Calculated properties

Formula & System & Theory & Post-reaction HOMO level of the slab relative to E$_{vac}$ (any gaseous by-product removed) [eV] & Vacuum-referenced LUMO level of the slab after the step and desorption of any gaseous product [eV] & Outward dipole moment change Δμ per cell after the reaction step, relative to the surface before it, excluding any gas-phase product [e Å] \\
\hline
α-cristobalite SiO2(101) with 2.4 OSiMe3 and 2.4 OH per nm² & reaction O-H* + AlMe3 → O-AlMe2* + CH4 (first ligand exchange), 1.63 nm² cell & r2SCAN+rVV10 & -6.25 & -0.85 & 0.15 \\